## cubic LaIrSi in P2_13, (1 1 0) facet
r²SCAN results
surface formation energy: 1.38 J/m²

## hexagonal Ca2RhSi3 in P6/mmm, (0001) facet
r²SCAN results
surface formation energy: 1.24 J/m²

## cubic YNi4In in F-43m, (1 0 0) facet, without spin polarization
r²SCAN results
surface formation energy: 1.73 J/m²

## rhombohedral Li2Ce4N4S3 in R3m, (0001) facet
r²SCAN+rVV10 results
surface formation energy: 0.35 J/m²